Computed values

We ran r²SCAN+rVV10 on the reaction HfCp2Me2 → Hf(C5H5)Me2* + C5H5* (HfCp2Me2 = bis(cyclopentadienyl)dimethylhafnium) on clean ruthenium (0001) surface (1.01 nm² supercell) and found that its Bader charge of the reacting Ru atom at the transition state is 0.00 e and its Bader charge of the reacting Hf atom at the transition state is 1.93 e.